DFT (PBEsol) predicts that a neutral Al-on-Ga antisite in ScInAlGaO$_{6}$ in R3 (40-atom cell, from the pure elements) has an energy of formation of -2.83 eV.
PBE0@PBE predicts that Na3Cl2Br in I4/mmm has a computed band gap E$_{g}$ of 6.70 eV.
r2SCAN meta-GGA gives a (0001) film of Fe$_{3}$Sn (about 8 Å thick, with Ge for the outermost Sn) a magnetic moment of 1.97 Bohr magnetons per atom.
DFT-LDA predicts that a sheet of Nb$_{2}$Te$_{3}$S has a work function of 5.41 eV.
DFT (PBE) gives a substitutional Al impurity at the Si site (site 1 of 2) in TiSi$_{2}$TaC$_{4}$ in P3m1 (25% Al) a density of states within about 0.4 eV of the Fermi energy of 0.288 states/eV per atom.
PET-OMAD-S (machine-learned potential) gives Pd3PAs in Pmm2 an average volume per atom of 17.7 Å^3/atom.
r2SCAN meta-GGA predicts that SnSiO4 in I41md has a conduction-band effective mass of 0.30 m₀.
r²SCAN+rVV10 predicts that a sheet of BN (boron nitride) in P-6m2 (2 layers) (remark: doubtful: two programs disagree under rev-vdW-DF2) has a conduction-band effective mass of 0.48 m₀.